Calculated properties

We ran r²SCAN on Mo_Si at a 30° Si-core Shockley partial on the (0001) basal plane of carborundum (SiC) (space group P6₃mc) (4H polytype, Burgers vector 1/3⟨1-100⟩, line along ⟨11-20⟩, glide plane (0001), core structure: glide set, with its core atoms paired along the line, one defect per 12.3 Å of line) (remark: not checked against measurements) and found that its charge transition level ε(+1/0) at the dislocation core, relative to the bulk VBM is 0.99 eV, its charge transition level ε(0/-1) at the dislocation core, relative to the bulk VBM is 2.39 eV, its charge transition level ε(+2/+1) in the bulk, relative to the VBM is 0.33 eV and its charge transition level ε(+1/0) in the bulk, relative to the VBM is 0.88 eV.